r2SCAN meta-GGA gives the (110) surface of Ba5I5Sn (#12) a surface energy of 0.29 J/m².
B3LYP, of the electrons alone, at long wavelengths gives Ruddlesden-Popper Ba2O4Pb a birefringence of 0.032 and a refractive index of 2.089.